Computed values

Q: What does r2SCAN meta-GGA give for rhombohedral Cd4Se3S (space group #160)?
A: The bulk modulus is 53 GPa.